Q: What does DFT (PBE) give for hexagonal close-packed lutetium(0001) surface (16.4 Å thick layer)?
A: The surface energy is 1.17 J/m2.